DFT results

## clean Cu(111) surface, reaction HfCp(NMe2)3 → C11H22HfN3* + H* (by C-H scission; HfCp(NMe2)3 = (cyclopentadienyl)tris(dimethylamido)hafnium) at a full inhibitor layer of thiophene (bound by thiophene → C4H3S* + ½ H2; 4.7 per nm²), surface cell area 1.48 nm², p = 10 Pa
transition-state theory on rev-vdW-DF2//r²SCAN+rVV10 results
remark: not checked against measurements; a product has no bond to the surface, and might desorb; assumes that the H is carried off; with estimated vibrations
log10 of the net rate per site in s⁻¹, ignoring competing reactions (150 °C): -19.7
log10 of the net rate per site in s⁻¹, ignoring competing reactions (250 °C): -16.4
log10 of the net rate per site in s⁻¹, ignoring competing reactions (350 °C): -14.2